Computed values

We ran DFT-r2SCAN on Li3VSe4 [P-43m] and found that its DOS effective mass of electrons mde is 3.748 mₑ, its lightest principal electron mass is 2.59 mₑ, its electron effective mass in the heaviest direction is 2.59 mₑ, its energy of the next band above the CBM at the same k-point, relative to the CBM is 0.00 eV, its valence-band DOS effective mass is 3.852 mₑ and its minimum eigenvalue of the hole effective-mass tensor is 1.639 mₑ.
We ran DFT-r2SCAN on TlCaI₃ [Cmcm] and found that its DOS effective mass of electrons mde is 0.58 mₑ, its lightest principal electron mass is 0.38 mₑ, its electron effective mass in the heaviest direction is 0.93 mₑ, its energy of the next band above the CBM at the same k-point, relative to the CBM is 0.47 eV, its valence-band DOS effective mass is 4.15 mₑ and its minimum eigenvalue of the hole effective-mass tensor is 1.41 mₑ.
When KZn₄AsP₂ [R3̄m] is calculated with DFT-r2SCAN, the DOS effective mass of electrons mde is 2.19 mₑ, the lightest principal electron mass is 0.23 mₑ, the electron effective mass in the heaviest direction is 1.38 mₑ, the energy of the next band above the CBM at the same k-point, relative to the CBM is 0.97 eV, the valence-band DOS effective mass is 1.20 mₑ and the minimum eigenvalue of the hole effective-mass tensor is 0.37 mₑ.
We ran r²SCAN+rVV10 on Cd₃SnSe₅ [C222] and found that its DOS effective mass of electrons mde is 0.16 mₑ, its lightest principal electron mass is 0.15 mₑ, its electron effective mass in the heaviest direction is 0.20 mₑ, its energy of the next band above the CBM at the same k-point, relative to the CBM is 1.16 eV, its valence-band DOS effective mass is 1.64 mₑ and its minimum eigenvalue of the hole effective-mass tensor is 0.98 mₑ.
When HfZrSn2O8 [P2] is calculated with DFT-r2SCAN, the DOS effective mass of electrons mde is 0.43 mₑ, the lightest principal electron mass is 0.43 mₑ, the electron effective mass in the heaviest direction is 0.46 mₑ, the energy of the next band above the CBM at the same k-point, relative to the CBM is 1.42 eV, the valence-band DOS effective mass is 10.38 mₑ and the minimum eigenvalue of the hole effective-mass tensor is 3.36 mₑ.
We ran r²SCAN+rVV10 on GaS [C2/m] and found that its DOS effective mass of electrons mde is 0.36 mₑ, its lightest principal electron mass is 0.29 mₑ, its electron effective mass in the heaviest direction is 0.48 mₑ, its energy of the next band above the CBM at the same k-point, relative to the CBM is 0.67 eV, its valence-band DOS effective mass is 0.99 mₑ and its minimum eigenvalue of the hole effective-mass tensor is 0.15 mₑ.
We ran r²SCAN+D4 on Sb₄Br₃ [P3̄] and found that its DOS effective mass of electrons mde is 0.53 mₑ, its minimum energy separation to the next conduction band for states near the CBM is 0.06 eV, its lightest principal electron mass is 0.46 mₑ, its electron effective mass in the heaviest direction is 0.89 mₑ, its energy of the next band above the CBM at the same k-point, relative to the CBM is 0.56 eV and its valence-band DOS effective mass is 1.90 mₑ.
When YH₂Br [R3̄m] is calculated with r²SCAN+rVV10, the DOS effective mass of electrons mde is 2.73 mₑ, the lightest principal electron mass is 0.77 mₑ, the electron effective mass in the heaviest direction is 1.01 mₑ, the energy of the next band above the CBM at the same k-point, relative to the CBM is 0.79 eV, the valence-band DOS effective mass is 0.70 mₑ and the minimum eigenvalue of the hole effective-mass tensor is 0.19 mₑ.